First-principles data

Q: What does BEEF-vdW give for tetragonal Zr2CrZn in #123?
A: The density of states within about 0.4 eV of the Fermi energy is 1.153 states/eV per atom.